HfF$_{2}$I$_{2}$ (space group Cmmm, #65) (at 1 GPa) was studied in vdW-DF-C09, where its electron band mass equals 1.07 mₑ.
Au$_{2}$ZnO$_{4}$ (space group I4$_{1}$/amd, #141) was studied in r2SCAN meta-GGA, where its electron band mass equals 0.70 mₑ.
HfSiC$_{2}$ (space group P6$_{3}$mc, #186) ((0001) in-plane biaxial strain of -1.6%) was studied in optB88-vdW, where its electron band mass equals 0.30 mₑ.
Within DFT-LDA, Cs2NaYCl6 (space group Fm-3m) is found to have an electron band mass of 1.31 mₑ.
KNaCl2 (space group P-3m1) was studied in DFT (PBE), where its electron band mass equals 0.43 mₑ.
Within PBE+D3(BJ), Bi2Sb2S3Te3 (space group R3m) (+3% biaxial strain in the (001) plane) is found to have an electron band mass of 0.18 mₑ.
GaAl$_{3}$N$_{4}$ (space group P$\bar{4}$3m, #215) was studied in SCAN (remark: doubtful: the result may have an error that comes from the set-up or the analysis), where its electron band mass equals 0.35 mₑ.
Within BLYP+D3(BJ), GaAlO$_{3}$ (space group Cm, #8) ((100) in-plane biaxial strain of +3%) is found to have an electron band mass of 0.31 mₑ.